Simulation summary

We ran LDA on HfZr4N5 [I4/m] (-1% uniaxial strain along [001]) and found that its volume is 11.5 Å³/atom.

When BaSiO3 [Amm2] (-2% biaxial strain in the (001) plane) is calculated with PBEsol, the volume is 12.8 Å³/atom.

When AlGa2N3 [Cmc21] (+3.6% uniaxial strain along [010]) is calculated with PET-OMat-S+D3(BJ) (machine-learned potential), the volume is 11.3 Å³/atom.

We ran PBEsol on MgZn5O6 [Cm] (-1.5% biaxial strain in the (001) plane) and found that its volume is 11.7 Å³/atom.